First-principles data

When Ga on Ge's site next to interstitial F in diamond-cubic Ge in Fd-3m (at the measured lattice, charge 0, C1 but nearly Cs symmetry) is calculated with PBEsol, the bond length F-Ge (at the defect, 64-site cell, one k-point) is 1.885 Å.